{"formula": "TiAs", "sg": "P-6m2", "case": "-3% biaxial strain in the (0001) plane, other dimensions held", "xc": "HSE12s", "lowest q = 0 optical phonon frequency ν_opt (minus sign if imaginary) [1/cm]": 279.8}